With DFT (PBEsol), we obtain for the band of the bend of SiH bonded to three Si (2 modes per cell) beside the reacting site before the step SbH3(g) → SbH2* + H* (at two bonded surface atoms (bare Si and bare Si)) on otherwise H-saturated Si(110) surface (lateral cell size 1.3 nm²) (remark: not checked against measurements; rough, from few k-points) a per-cell infrared absorption intensity summed over x and y in the surface plane of 550 km/mol.
With r2SCAN meta-GGA, we obtain for a •As≡Ga2Al dangling bond with an added F, near the Al$_{2}$O$_{3}$/GaAs(001) interface with As termination (in GaAs, 1.0 Å from the lower As-terminated GaAs(001)/Al$_{2}$O$_{3}$ interface (no. 2)) (remark: one site in one model; shallow levels aren't counted; a lower structure may be missing; the passivant doesn't stay bonded at the defect; includes a wider rearrangement of the stack; the defect moves or rebonds away from this site) a stable charge state at the VBM of GaAs of -1 e and a stable defect charge state at E$_{F}$ = E$_{C}$ of GaAs of -2 e.
Calculations on Au/Cu(110) (single adatom, 3% biaxial tensile strain) with r²SCAN+rVV10 yield a d$_{min}$(adatom–Cu) at the saddle point of the lowest-energy hopping path of 2.45 Å, a height above the topmost atom of the clean surface at the saddle point of the lowest-barrier hop of 1.27 Å, a Bader charge at the transition state for the most favourable hop of -0.40 e and a magnitude of the adatom's Hirshfeld magnetic moment (spin only) at the easiest hop's transition state of 0.00 μB.
With optB88-vdW//rev-vdW-DF2, we obtain for the reaction (Cp)* → CHCHCHCHCH* on Rh(100) (remark: the same calculation in rev-vdW-DF2 missed its lab check) a barrier height from the adsorbed reactant to the transition state of 1.06 eV.
With PBE0-D3(BJ)//ωB97X-D3(BJ), we obtain for the gas-phase dissociative electron attachment e⁻ + MgCp(OSiMe3) → Mg(OSiMe3) + Cp⁻ (remark: not checked against measurements) a 0 K thermochemical threshold energy of 1.70 eV.
With rev-vdW-DF2, we obtain for the reaction Pt(Cp)* + O* → Pt(cyclo[CCHCHCHCH])* + OH* on Pt(111) a carbon-hydrogen distance in the activated complex (bond being broken) of 1.33 Å, a forming H-O bond distance at the TS of 1.31 Å, a ν‡ (magnitude of the imaginary frequency, fixed slab) of 1312 cm-1, a transition-state net Bader charge of the adsorbate of -0.45 e and a change in forward activation energy on including zero-point energy of -0.17 eV.
With HSE06 hybrid DFT, we obtain for an interstitial palladium atom (Pd$_{\mathrm{i}}$) in zircon-type hafnium silicate (remark: a lower state may be missing; less sure for a partly filled d or f shell; the host's gap may be too narrow; this method missed its lab check) a (4+/3+) level relative to the valence band maximum of 0.41 eV, a (4+/3+) level's depth below the conduction band minimum of 6.83 eV, a (3+/2+) level relative to the valence band maximum of 1.14 eV, a (3+/2+) level's depth below the conduction band minimum of 6.11 eV, a (2+/+) level relative to the valence band maximum of 2.28 eV and a (2+/+) level's depth below the conduction band minimum of 4.97 eV.
Calculations on iridium at the hafnium position (Ir$_{\mathrm{Hf}}$) in m-hafnia (charge 0, spin 1/2, about C1 symmetry, nucleus: O with 3 Hf at 2.08 to 2.13 Å, 2.67 Å from the atom with the most spin) with PBEsol on HSE06 geometries yield a ¹⁷O isotropic hyperfine coupling constant of -23.5 MHz, an electron–nuclear dipolar coupling constant T for ¹⁷O (A∥ = A$_{iso}$ + 2T) of -12.5 MHz, a C$_{Q}$(¹⁷O) of 0.57 MHz and a Voronoi spin population of the atom of 0.084 electrons.
Calculations on the product complex for the gas-phase protonolysis reaction Ta(CH$_{3}$O)$_{3}$(OH)$_{2}$ + H$_{2}$O → Ta(CH$_{3}$O)$_{2}$(OH)$_{3}$ + CH$_{3}$OH (multiplicity = 1) with PBE0-D3(BJ)//ωB97X-D3(BJ) (remark: not checked against measurements) yield an enthalpy at 298 K with respect to the infinitely separated reactants of -34.1 kJ/mol.
Calculations on GaN(0001) with NH$_{2}$ on three of every four top Ga atoms and NH$_{3}$ on the fourth, with adsorbed TaCl$_{5}$ (adsorbed as the whole molecule, 0.95 per square nanometre) with rev-vdW-DF2//r²SCAN+rVV10 (remark: not checked against measurements; the slab has an unscreened polarization field) yield a ΔE$_{ads}$ (negative means binding) of -0.50 eV.
With r2SCAN meta-GGA, we obtain for B substituting for Si at the Σ3 (111)[1-10] symmetric tilt grain boundary in fluorite NiSi2 (one solute atom per 0.88 nm²) (remark: not checked against measurements) a ΔW$_{sep}$ per solute atom (Rice-Wang), solute at the most stable site of either fracture surface, negative for embrittlement of -0.32 eV, a ΔW$_{sep}$ per unit area with the solute on its preferred fracture surface, at the most stable site of -0.06 J m⁻² and a segregation energy at the free surface for the solute in its preferred site on either fracture surface, zero at a substitutional site in bulk NiSi$_{2}$ (negative = segregates) of -0.29 eV.
With r2SCAN meta-GGA, we obtain for near-interface O interstitial in Si$_{2}$N$_{2}$O/Si(001) (0.3 Å into Si from interface 2, 2 Si bonds at q = 0, 2 Si bonds at q = -2) (remark: one site in one model; a metastable level in HSE06; its rebonding leaves an atom further out short of a bond; the defect moves or rebonds away from this site; the same calculation in HSE06 missed its lab check) a Fermi energy relative to the Si VBM at which charge states -1 and -2 are equally stable of 0.24 eV.
With r2SCAN meta-GGA, we obtain for an O atom (bonded to 3 In and 1 Zn; 2.88 Å from the defect) at an O vacancy holding two H (charge +2; as one H on metal and a hydroxyl; the missing O was bonded to 2 In, 1 Ga and 1 Zn; nearest metals Zn at 1.8 Å, Ga at 1.9 Å, In at 2.8 Å, In at 2.8 Å and In at 3.2 Å) in amorphous oxide with a metal composition of In:Ga:Zn = 3:2:1 (remark: not checked against measurements; a learned potential made the glass; without the cell's charged background, about 0.2 eV higher per unit of positive charge; with the core hole its sign may differ) a ΔE$_{B}$(O 1s, initial state) with respect to the pristine-film O average of 0.68 eV and an O 1s binding energy shift without final-state effects, relative to the same atom in the absence of the defect of 0.27 eV.
With r2SCAN meta-GGA, we obtain for an In atom (bonded to 6 O; 3.57 Å from the defect) at interstitial H (charge -1; as a hydroxyl; nearest metals In at 2.6 Å, Zn at 2.6 Å, In at 2.6 Å, In at 2.9 Å and Zn at 2.9 Å) in amorphous indium zinc oxide with an atomic In:Zn ratio of 1:1 (remark: such values missed their lab check, which had only other elements; a learned potential made the glass; metals trap two of the electrons, and in HSE06 such forms are almost never as stable as charge +1; includes a lasting rearrangement of the glass; the sign means little, as η is near 1) a C_Q(¹¹⁵In) of 194 MHz and a quadrupolar asymmetry of 0.97.
With transition-state theory on r²SCAN+rVV10, we obtain for a single Co adatom on two layers of pseudomorphic Cu on Ru(0001) (remark: not checked against measurements; the added element's arrangement is assumed; the prefactor is assumed, and may be tenfold off) a k$_{ex}$ per path, adatom ↔ surface atom (T = 25 °C) of 1e+06 s⁻¹, a k$_{ex}$ per path, adatom ↔ surface atom (T = 100 °C) of 2.2e+07 s⁻¹, a k$_{ex}$ per path, adatom ↔ surface atom (T = 250 °C) of 7.3e+08 s⁻¹ and a k$_{ex}$ per path, adatom ↔ surface atom (T = 400 °C) of 5.1e+09 s⁻¹.
With LAK on r²SCAN geometries, we obtain for the nearest metal to an H on metal at interstitial H (charge -1) in amorphous indium zinc oxide with an atomic In:Zn ratio of 1:2 (remark: such values missed their lab check, which had only other elements; a learned potential made the glass; most sites probably have a lower form) an average absolute ¹¹⁵In quadrupole coupling constant C_Q over 4 sites occupied by In of 216 MHz, a ¹¹⁵In quadrupole coupling e²qQ/h (C_Q), smallest magnitude among 4 sites occupied by In of 181 MHz, a ¹¹⁵In C_Q magnitude (max. of 4 In sites) of 245 MHz and a variability (1 SD) in the magnitude of the ¹¹⁵In QCC (C_Q) across 4 In-occupied sites of 30 MHz.